wurtzite gallium nitride in P6<sub>3</sub>mc, iron–vacancy defect pair (Fe<sub>Ga</sub>–V<sub>Ga</sub>), charge -2, spin 3, about C1 symmetry, nucleus: Ga with 4 N at 1.93 to 1.95 Å, 3.21 Å from the atom with the most spin by r²SCAN on HSE06 geometries -> C<sub>Q</sub>(⁶⁹Ga) -3.84 MHz, integrated spin magnetization in the atom's Voronoi volume 0.009 electrons
monoclinic gallium oxide, zinc incorporated on the gallium sublattice (Zn<sub>Ga</sub>), charge 0, spin 1/2, on the Ga site with 4 O at a mean 1.84 Å, about Cs symmetry, nucleus: Ga with 6 O at 1.92 to 2.08 Å, 2.05 Å from the atom with the most spin, mean of 2 alike by PBEsol on HSE06 geometries -> C<sub>Q</sub>(⁶⁹Ga) 10.8 MHz, integrated spin magnetization in the atom's Voronoi volume -0.005 electrons
InGaZnO4 in P2/m, W on In's site next to a vacancy of Zn, Ga and Zn ordered in rows, charge +2, spin 1/2, on the In site with 6 O at a mean 2.19 Å, about C1 symmetry, nucleus: Ga with 5 O at 1.87 to 2.18 Å, 1.87 Å from the atom with the most spin by HSE06 (remark: not fully relaxed) -> C<sub>Q</sub>(⁶⁹Ga) -12.0 MHz, η<sub>EFG</sub> 0.52, integrated spin magnetization in the atom's Voronoi volume -0.011 electrons, integrated s spin density inside the atomic PAW sphere -0.006 electrons, integrated p spin density inside the atomic PAW sphere -0.011 electrons, N<sub>d</sub>↑ − N<sub>d</sub>↓ in the atom's PAW sphere 0.001 electrons